DFT-r2SCAN predicts that ScIr2Ga in #123 has a CIELAB lightness L* of 76, an a* of 1, a b* of 0.00 and a chroma in the CIE L*a*b* colour space of 1.
DFT-r2SCAN gives Nb5Cu4Si4 in #87 (remark: metallic, and in good metals electrons carry most of the heat) a κ_e (Wiedemann–Franz, 300 K) of 21 W/(m K), a B/G of 1.79, a longitudinal elastic wave velocity (v_l) of 6.75 km/s, a v_t of 3.82 km/s, an average acoustic velocity of 4.25 km/s, a Θ_D of 521 K and a lower limit of lattice thermal conductivity of 1.4 W/(m K).